DFT results

Within r²SCAN + spin-orbit coupling, electrons in BaY2MgO5 in Immm is found to have a highest power factor over relaxation time (300 K) of 3.8 ×10¹⁰ W/(m K² s), a highest power factor over relaxation time (600 K) of 10 ×10¹⁰ W/(m K² s) and a highest power factor over relaxation time (900 K) of 19 ×10¹⁰ W/(m K² s).

Electrons in AlLiK2H6 in R-3m was studied in HSE06 + spin-orbit coupling, where its highest power factor over relaxation time (300 K) equals 2.8 ×10¹⁰ W/(m K² s), its highest power factor over relaxation time (600 K) equals 7.7 ×10¹⁰ W/(m K² s) and its highest power factor over relaxation time (900 K) equals 14 ×10¹⁰ W/(m K² s).